Calculated properties

According to HISS, O vacancy with added F near the amorphous Al2O3/amorphous SiO2 interface (2.1 Å from interface 1 on the amorphous Al2O3 side) (remark: one site in one model; a metastable level in HSE06; includes a wider rearrangement of the stack; the same calculation in HSE06 missed its lab check) has a (0/-1) charge transition level above the a-Al2O3 VBM of 5.05 eV.